Compound; Space group; Case; Theory; Result
AgAl2Te4; No. 111; -; mBEEF; electronic density of states near the Fermi level (within about 0.4 eV) 0.404 states/eV per atom
BaAu3Ge; No. 129; Au-site In (site 1 of 3), 8.33% In substitution; hybrid DFT (HSE06); electronic density of states near the Fermi level (within about 0.4 eV) 0.354 states/eV per atom
Zr4PtGa3; No. 123; -; DFT (r2SCAN); electronic density of states near the Fermi level (within about 0.4 eV) 0.628 states/eV per atom
Ag2HgSnSe2Te2; Fmm2; -; DFT (r2SCAN); electronic density of states near the Fermi level (within about 0.4 eV) 0.123 states/eV per atom
Ca4ZnAl; No. 123; -; DFT (LDA); electronic density of states near the Fermi level (within about 0.4 eV) 0.758 states/eV per atom
Mo2Si; No. 140; -; BEEF-vdW; electronic density of states near the Fermi level (within about 0.4 eV) 0.765 states/eV per atom
Pd4Ge; No. 65; neutral Pd-on-Ge antisite defect, 30 atoms per supercell; HSEsol; electronic density of states near the Fermi level (within about 0.4 eV) 0.401 states/eV per atom
Ca2Ir3ZnGa4; P-4m2; Cd substituting for Ga (site 2 of 3), 1 in 16; SG4; electronic density of states near the Fermi level (within about 0.4 eV) 0.455 states/eV per atom
Nb4MoS10; R3m; -; rev-vdW-DF2; electronic density of states near the Fermi level (within about 0.4 eV) 0.587 states/eV per atom
Sc2IrCu; No. 123; neutral Ir-on-Cu antisite defect, 32 atoms per supercell; hybrid DFT (HSE06); electronic density of states near the Fermi level (within about 0.4 eV) 0.430 states/eV per atom
Ca3CoIn3Sn2; No. 189; neutral In-on-Ca antisite defect, 27 atoms per supercell; hybrid DFT (HSE06); electronic density of states near the Fermi level (within about 0.4 eV) 0.212 states/eV per atom
IrCo11; No. 187; Co-site Rh (site 3 of 6), 9.09% Rh substitution; TM; "electronic density of states near the Fermi level (within about 0.4 eV) 1.012 states/eV per atom; electron spin polarization in an energy window around EF -39.64 %; net spin magnetic moment per cell 17.44 μ_B; largest local magnetic moment (spin contribution) 1.789 μ_B"